According to B2GP-PLYP-D3(BJ)//ωB97X-D3(BJ), the gas-phase dissociative ionization e⁻ + ZrCpCl3 → ZrCpCl2⁺ + Cl + 2 e⁻ (remark: not checked against measurements) has a thermochemical threshold E<sub>th</sub>(0 K) of 11.65 eV.

At the r2SCAN-D4//ωB97X-D3(BJ) level, the gas-phase ion-pair formation e⁻ + GaF3(NHMe2) → GaF3⁻ + HNMe2⁺ + e⁻ (remark: not checked against measurements) shows a thermochemical threshold E<sub>th</sub>(0 K) of 7.86 eV.

According to ωB97M-V//ωB97X-D3(BJ), the gas-phase dissociative ionization e⁻ + RhMe(CO)2 → Rh(CO)2⁺ + CH3 + 2 e⁻ (remark: not checked against measurements; a ground state's spin is unsure) has a thermochemical threshold E<sub>th</sub>(0 K) of 9.94 eV.

At the ωB97M-V//ωB97X-D3(BJ) level, the gas-phase dissociative electron attachment e⁻ + ReO3(OMe) → ReO3⁻ + OCH3 (remark: not checked against measurements) shows a thermochemical threshold E<sub>th</sub>(0 K) of 0.45 eV.